ordered Ga0.5Al0.5Sb (11-20) (space group R3m), film thickness 11.0 Å by rSCAN → electron affinity (EA) 4.1 eV
MgO (space group Fm-3m), (001) surface, 8.3 Å film by HSE06@PBE → electron affinity (EA) 1.3 eV [measured: MgO (rocksalt, Fm-3m): electron affinity 0.85 eV (300 K)]